Simulation summary

## La5GaTe8 (space group I-4)
r2SCAN+rVV10 and r2SCAN results
effective e<sub>33</sub> along the optimum direction: 0.62 C/m2
maximum longitudinal piezoelectric coefficient d<sub>33</sub>*: 14.2 pC/N
maximum shear piezoelectric response d<sub>shear</sub>: 27.4 pC/N
hydrostatic piezoelectric strain coefficient (magnitude): 0.0 pC/N
piezoelectric voltage constant g<sub>33</sub> maximized over crystal orientation: 48.2 mV m/N
maximum k_t²: 1.6 %

## BeAl<sub>2</sub>SiN<sub>4</sub> (space group I-42m, No. 121)
r2SCAN meta-GGA results
effective e<sub>33</sub> along the optimum direction: 0.23 C/m2
maximum longitudinal piezoelectric coefficient d<sub>33</sub>*: 0.6 pC/N
maximum shear piezoelectric response d<sub>shear</sub>: 1.0 pC/N
hydrostatic piezoelectric strain coefficient (magnitude): 0.0 pC/N
piezoelectric voltage constant g<sub>33</sub> maximized over crystal orientation: 7.2 mV m/N
maximum k_t²: 0.1 %

## Na<sub>4</sub>Ga<sub>3</sub>Ge<sub>3</sub>O<sub>12</sub>I sodalite
r2SCAN meta-GGA results
effective e<sub>33</sub> along the optimum direction: 0.27 C/m2
maximum longitudinal piezoelectric coefficient d<sub>33</sub>*: 5.1 pC/N
maximum shear piezoelectric response d<sub>shear</sub>: 8.9 pC/N
hydrostatic piezoelectric strain coefficient (magnitude): 0.0 pC/N
piezoelectric voltage constant g<sub>33</sub> maximized over crystal orientation: 93.2 mV m/N
maximum k_t²: 1.4 %

## Y<sub>3</sub>FeAlS<sub>7</sub> (space group P6<sub>3</sub>, No. 173)
r2SCAN and HSE06 results
effective e<sub>33</sub> along the optimum direction: 0.97 C/m2
maximum longitudinal piezoelectric coefficient d<sub>33</sub>*: 11.0 pC/N
maximum shear piezoelectric response d<sub>shear</sub>: 11.2 pC/N
hydrostatic piezoelectric strain coefficient (magnitude): 5.5 pC/N
piezoelectric voltage constant g<sub>33</sub> maximized over crystal orientation: 73.9 mV m/N
maximum k_t²: 5.8 %

## YBi<sub>2</sub>ScO<sub>6</sub> (space group R3, No. 146)
r2SCAN meta-GGA results
effective e<sub>33</sub> along the optimum direction: 4.56 C/m2
maximum longitudinal piezoelectric coefficient d<sub>33</sub>*: 111 pC/N
maximum shear piezoelectric response d<sub>shear</sub>: 208 pC/N
hydrostatic piezoelectric strain coefficient (magnitude): 45.9 pC/N
piezoelectric voltage constant g<sub>33</sub> maximized over crystal orientation: 144 mV m/N
maximum k_t²: 48.1 %

## Na2NiO2 (space group Cmc21)
r2SCAN+U results
effective e<sub>33</sub> along the optimum direction: 0.20 C/m2
maximum longitudinal piezoelectric coefficient d<sub>33</sub>*: 10.5 pC/N
maximum shear piezoelectric response d<sub>shear</sub>: 23.4 pC/N
hydrostatic piezoelectric strain coefficient (magnitude): 0.8 pC/N
piezoelectric voltage constant g<sub>33</sub> maximized over crystal orientation: 144 mV m/N
maximum k_t²: 0.6 %

## Yb<sub>4</sub>OCl<sub>6</sub> (space group P6<sub>3</sub>mc, No. 186)
r2SCAN meta-GGA results
effective e<sub>33</sub> along the optimum direction: 0.11 C/m2
maximum longitudinal piezoelectric coefficient d<sub>33</sub>*: 2.1 pC/N
maximum shear piezoelectric response d<sub>shear</sub>: 3.0 pC/N
hydrostatic piezoelectric strain coefficient (magnitude): 0.3 pC/N
piezoelectric voltage constant g<sub>33</sub> maximized over crystal orientation: 24.9 mV m/N
maximum k_t²: 0.2 %

## LiH<sub>2</sub>PO<sub>3</sub> (space group Pna2<sub>1</sub>, No. 33)
r2SCAN meta-GGA results
effective e<sub>33</sub> along the optimum direction: 0.08 C/m2
maximum longitudinal piezoelectric coefficient d<sub>33</sub>*: 4.4 pC/N
maximum shear piezoelectric response d<sub>shear</sub>: 8.5 pC/N
hydrostatic piezoelectric strain coefficient (magnitude): 3.0 pC/N
piezoelectric voltage constant g<sub>33</sub> maximized over crystal orientation: 104 mV m/N
maximum k_t²: 0.3 %

## P2Se2O9 (space group Cc)
r2SCAN meta-GGA results
effective e<sub>33</sub> along the optimum direction: 0.84 C/m2
maximum longitudinal piezoelectric coefficient d<sub>33</sub>*: 13.5 pC/N
maximum shear piezoelectric response d<sub>shear</sub>: 31.3 pC/N
piezoelectric voltage constant g<sub>33</sub> maximized over crystal orientation: 63.5 mV m/N
maximum k_t²: 3.8 %
maximum TSM electromechanical coupling k²: 10.1 %

## Ag2Nb4O11 (space group Cc)
r2SCAN meta-GGA results
effective e<sub>33</sub> along the optimum direction: 6.98 C/m2
hydrostatic piezoelectric strain coefficient (magnitude): 12.0 pC/N
piezoelectric voltage constant g<sub>33</sub> maximized over crystal orientation: 48.4 mV m/N
maximum k_t²: 11.1 %
maximum TSM electromechanical coupling k²: 44.2 %

## Zn<sub>2</sub>TeSe (space group R3m, No. 160)
r2SCAN+rVV10 and r2SCAN results
effective e<sub>33</sub> along the optimum direction: 0.07 C/m2
maximum longitudinal piezoelectric coefficient d<sub>33</sub>*: 0.8 pC/N
maximum shear piezoelectric response d<sub>shear</sub>: 1.4 pC/N
hydrostatic piezoelectric strain coefficient (magnitude): 0.7 pC/N
piezoelectric voltage constant g<sub>33</sub> maximized over crystal orientation: 8.9 mV m/N
maximum k_t²: 0.0 %

## Al<sub>2</sub>Se<sub>3</sub> (space group Cc, No. 9)
r2SCAN+rVV10 and r2SCAN results
effective e<sub>33</sub> along the optimum direction: 0.22 C/m2
maximum longitudinal piezoelectric coefficient d<sub>33</sub>*: 3.4 pC/N
maximum shear piezoelectric response d<sub>shear</sub>: 5.4 pC/N
hydrostatic piezoelectric strain coefficient (magnitude): 0.3 pC/N
piezoelectric voltage constant g<sub>33</sub> maximized over crystal orientation: 48.8 mV m/N
maximum k_t²: 0.9 %

## HgBeTe2 (space group P-4m2, #115)
r2SCAN+rVV10 and r2SCAN results
effective e<sub>33</sub> along the optimum direction: 0.17 C/m2
hydrostatic piezoelectric strain coefficient (magnitude): 0.0 pC/N
piezoelectric voltage constant g<sub>33</sub> maximized over crystal orientation: 22.1 mV m/N
maximum k_t²: 0.2 %
maximum clamped-film piezoelectric constant e<sub>31</sub>,f: 0.18 C/m2
maximum energy harvesting figure of merit: 0.24 GPa

## Ag<sub>2</sub>InBSe<sub>4</sub> (space group I-4, No. 82)
r2SCAN meta-GGA results
effective e<sub>33</sub> along the optimum direction: 0.36 C/m2
hydrostatic piezoelectric strain coefficient (magnitude): 0.0 pC/N
maximum clamped-film piezoelectric constant e<sub>31</sub>,f: 0.64 C/m2

## BaMnMoO6 (space group P312)
r2SCAN+U and HSE06 results
effective e<sub>33</sub> along the optimum direction: 0.08 C/m2
maximum longitudinal piezoelectric coefficient d<sub>33</sub>*: 2.2 pC/N
maximum shear piezoelectric response d<sub>shear</sub>: 8.9 pC/N
hydrostatic piezoelectric strain coefficient (magnitude): 0.0 pC/N
piezoelectric voltage constant g<sub>33</sub> maximized over crystal orientation: 11.8 mV m/N
maximum k_t²: 0.0 %

## SrB5O7F3 (space group Cmc21)
r2SCAN meta-GGA results
effective e<sub>33</sub> along the optimum direction: 0.34 C/m2
maximum longitudinal piezoelectric coefficient d<sub>33</sub>*: 5.6 pC/N
maximum shear piezoelectric response d<sub>shear</sub>: 4.6 pC/N
hydrostatic piezoelectric strain coefficient (magnitude): 7.0 pC/N
piezoelectric voltage constant g<sub>33</sub> maximized over crystal orientation: 123 mV m/N
maximum clamped-film piezoelectric constant e<sub>31</sub>,f: 0.21 C/m2

## WMoO<sub>6</sub> (space group Amm2, No. 38)
r2SCAN meta-GGA results
effective e<sub>33</sub> along the optimum direction: 0.56 C/m2
maximum longitudinal piezoelectric coefficient d<sub>33</sub>*: 5.2 pC/N
maximum shear piezoelectric response d<sub>shear</sub>: 10.9 pC/N
hydrostatic piezoelectric strain coefficient (magnitude): 2.3 pC/N
piezoelectric voltage constant g<sub>33</sub> maximized over crystal orientation: 55.3 mV m/N
maximum k_t²: 2.0 %

## Cu<sub>2</sub>HgSiTe<sub>3</sub>S (space group Cm, No. 8)
r2SCAN+rVV10 and r2SCAN results
effective e<sub>33</sub> along the optimum direction: 0.51 C/m2
maximum longitudinal piezoelectric coefficient d<sub>33</sub>*: 7.0 pC/N
maximum shear piezoelectric response d<sub>shear</sub>: 15.0 pC/N
hydrostatic piezoelectric strain coefficient (magnitude): 4.9 pC/N
piezoelectric voltage constant g<sub>33</sub> maximized over crystal orientation: 44.7 mV m/N
maximum k_t²: 1.9 %

## Cu<sub>2</sub>BeSiS<sub>4</sub> (space group I-42m, No. 121)
r2SCAN meta-GGA results
effective e<sub>33</sub> along the optimum direction: 0.07 C/m2
maximum longitudinal piezoelectric coefficient d<sub>33</sub>*: 0.6 pC/N
maximum shear piezoelectric response d<sub>shear</sub>: 1.8 pC/N
hydrostatic piezoelectric strain coefficient (magnitude): 0.0 pC/N
piezoelectric voltage constant g<sub>33</sub> maximized over crystal orientation: 8.2 mV m/N
maximum k_t²: 0.0 %

## HfZrO4 (space group P-4m2)
r2SCAN meta-GGA results
effective e<sub>33</sub> along the optimum direction: 1.67 C/m2
hydrostatic piezoelectric strain coefficient (magnitude): 0.0 pC/N
piezoelectric voltage constant g<sub>33</sub> maximized over crystal orientation: 66.1 mV m/N

## TlSb<sub>4</sub>F<sub>13</sub> (space group I-4, No. 82)
r2SCAN meta-GGA results
effective e<sub>33</sub> along the optimum direction: 0.72 C/m2
hydrostatic piezoelectric strain coefficient (magnitude): 0.0 pC/N
piezoelectric voltage constant g<sub>33</sub> maximized over crystal orientation: 219 mV m/N
maximum k_t²: 6.1 %

## K<sub>3</sub>Cu(CN)<sub>4</sub> (space group R3c, No. 161)
r2SCAN meta-GGA results
effective e<sub>33</sub> along the optimum direction: 0.25 C/m2
maximum longitudinal piezoelectric coefficient d<sub>33</sub>*: 14.6 pC/N
maximum shear piezoelectric response d<sub>shear</sub>: 27.4 pC/N
piezoelectric voltage constant g<sub>33</sub> maximized over crystal orientation: 282 mV m/N
maximum k_t²: 3.8 %
maximum TSM electromechanical coupling k²: 10.2 %

## Mo<sub>2</sub>SeS<sub>3</sub> (space group P-6m2, No. 187)
r2SCAN+rVV10 and r2SCAN results
effective e<sub>33</sub> along the optimum direction: 0.00 C/m2
maximum longitudinal piezoelectric coefficient d<sub>33</sub>*: 0.0 pC/N
maximum shear piezoelectric response d<sub>shear</sub>: 0.0 pC/N
hydrostatic piezoelectric strain coefficient (magnitude): 0.0 pC/N
piezoelectric voltage constant g<sub>33</sub> maximized over crystal orientation: 0.1 mV m/N
maximum k_t²: 0.0 %

## Hf<sub>3</sub>SnO<sub>8</sub> (space group P2, No. 3)
r2SCAN meta-GGA results
effective e<sub>33</sub> along the optimum direction: 0.36 C/m2
maximum longitudinal piezoelectric coefficient d<sub>33</sub>*: 2.3 pC/N
maximum shear piezoelectric response d<sub>shear</sub>: 7.3 pC/N
hydrostatic piezoelectric strain coefficient (magnitude): 0.6 pC/N
piezoelectric voltage constant g<sub>33</sub> maximized over crystal orientation: 13.6 mV m/N
maximum k_t²: 0.2 %